DFT results

1. NbCu<sub>3</sub>Se<sub>2</sub>S<sub>2</sub> [Cmm2], +1% biaxial strain parallel to (001): HSE06 calculated electronic band gap 2.35 eV